{"formula": "NiCo2SiGe", "sg": "P-6m2", "case": "biaxial ε∥ = -3%, (0001) plane", "xc": "GGA-PBE", "DOS near EF (about ±0.2 eV) [states/eV per atom]": 0.746, "strain energy [meV/atom]": 29.59, "half-trace of the in-plane stress tensor (compression negative) [GPa]": -13.44}
{"formula": "VTaCSi", "sg": "R3m", "xc": "SevenNet-l3i5 (machine-learned potential)", "remark": "without LO-TO splitting", "top zone-centre optical mode [cm⁻¹]": 604}
{"formula": "alpha-SnO", "sg": "P4/nmm", "case": "biaxial ε∥ = +2%, (001) plane", "xc": "rVV10", "lowest optical-branch frequency at the BZ center (negative for an imaginary mode) [cm⁻¹]": 103.1}
{"formula": "AuSbSe2", "sg": "P3m1", "xc": "r²SCAN", "theoretical band gap [eV]": 0.00}
{"formula": "Na2SO", "sg": "P31m", "xc": "GGA-PBE", "mean atomic volume [Å³/atom]": 18.0}
{"formula": "ordered Sn0.25Ge0.75Te", "sg": "C2/m", "case": "uniaxial [100] strain of -2.4%", "xc": "LDA", "mean atomic volume [Å³/atom]": 26.5}
{"formula": "LiAsP3O10H", "sg": "C2", "xc": "revPBE", "directionally averaged hole effective mass (harmonic mean) [m0]": 1.244}
{"formula": "TiSiO4", "sg": "Cmmm", "xc": "GGA-PBEsol", "directionally averaged hole effective mass (harmonic mean) [m0]": 1.778, "G_VRH [GPa]": 149.7, "Young's modulus (Voigt–Reuss–Hill average) [GPa]": 375.9, "Poisson's ratio (Hill)": 0.256, "longitudinal sound speed in the polycrystalline material [km s⁻¹]": 10.36}